rhombohedral ScInO3 (R32), -1.5% isotropic strain within the (0001) plane / MACE-MPA-0 (machine-learned potential) / strain energy per atom: 5.483 meV per atom / average in-plane stress (σxx + σyy)/2 (tensile > 0): -4.656 GPa
IrNiSi4 (R-3m), at 2.5 GPa / PBEsol / density of states within about 0.2 eV of the Fermi energy: 0.213 states/eV per atom
trigonal MgZnO2 (P3m1), -3% isotropic strain within the (0001) plane / PBEsol / wavenumber of the lowest-lying optical phonon at the Brillouin zone centre (negative if imaginary): 113.6 cm^-1 / average high-frequency dielectric constant: 3.759
trigonal CoCuSn2 (P-3m1), -2.4% isotropic strain within the (11-20) plane / PBEsol / cell volume per atom: 16.9 Å3/atom